Computed values

When Mn2ScO5 in Cmcm, no. 63 is calculated with DFT (r2SCAN), the crystallographic density Dx is 4.28 g/cm3, the energy relative to competing phases is 56 meV/atom, the cohesive energy is 5.64 eV atom⁻¹ and the DOS at the Fermi level is 0.13 per eV per atom. When samarium stannate in Fd-3m, no. 227 is calculated with hybrid DFT (HSE06), the lattice contribution to the a-axis thermal conductivity at 300 K (HSE06 + BTE) is 3.82 W/(m K), the bb component of the lattice thermal conductivity tensor at 300 K (BTE with HSE06 force constants) is 3.82 W/(m K), the lattice part of the thermal conductivity parallel to c at 300 K (Boltzmann transport theory, HSE06 hybrid DFT) is 3.82 W/(m K), the phonon mean free path at 50% cumulative lattice thermal conductivity at 300 K (BTE, HSE06) is 57.2 nm, the direction-averaged LTC in the isotopically pure limit at 300 K (phonon BTE at the HSE06 level) is 3.86 W/(m K) and the 4ph share of the total scattering rate of heat-carrying phonons at 300 K (HSE06 phonon BTE) is 14.7 %.